Simulation summary

dissociative electron attachment to gas-phase RhCl2(NH2) yielding RhCl(NH2)⁻ + Cl was studied in CCSD(T)//ωB97X-D3(BJ) (remark: not checked against measurements; some of this molecule's thresholds have a large triples correction; a ground state's spin is unsure), where its thermochemical threshold at 0 K equals 0.50 eV.